First-principles data

We ran HSE06 hybrid DFT on K4CaSi3O9 in Ama2 and found that its calculated energy gap is 5.98 eV.
We ran HSE06 hybrid DFT on Na3TlAs2 in Ibam and found that its calculated energy gap is 1.58 eV.